DFT results

triclinic C24H26Br2Si2 (space group P-1, No. 2) by r2SCAN+rVV10 => elastic stiffness constant C24 0.0 GPa, elastic stiffness constant C25 -0.4 GPa, elastic stiffness constant C26 -0.3 GPa, elastic stiffness constant C34 1.1 GPa, elastic stiffness constant C35 1.2 GPa, elastic stiffness constant C36 4.4 GPa
monoclinic Mn2Te3Se (space group Pm, No. 6) by r2SCAN+rVV10 => 3d-projected local density of states at the Fermi level per eV per manganese atom 0.22, 5s-projected local density of states at the Fermi level per eV per tellurium atom 0.012, 5p-projected local density of states at the Fermi level per eV per tellurium atom 0.47, 4p-projected local density of states at the Fermi level per eV per selenium atom 0.43